First-principles data

crystal; symmetry; system; theory; remark; anisotropic component (A∥ − A_iso)/2 of the ⁹¹Zr hyperfine tensor [MHz]
HZO; Pc; tungsten–magnesium defect pair (W(Hf)–Mg(Hf)), polar orthorhombic phase, Hf and Zr in alternate (001) planes, charge -1, spin 1/2, about C1 symmetry, nucleus: Zr with 7 O at 2.02 to 2.26 Å, 3.44 Å from the atom with the most spin; hybrid DFT (HSE06); "hardly checked against measurements for such a metal; the isotropic part lacks core polarization"; 0.55
m-zirconia; -; fluorine–fluorine defect pair (F(i)–F(O)), charge -1, spin 1/2, on the O site with 3 Zr at a mean 2.09 Å, about C1 symmetry, nucleus: Zr with 7 O at 2.05 to 2.21 Å, 4.08 Å from the atom with the most spin; hybrid DFT (HSE06); "hardly checked against measurements for such a metal; the orbital term is left out, and may be large; the isotropic part lacks core polarization"; 0.55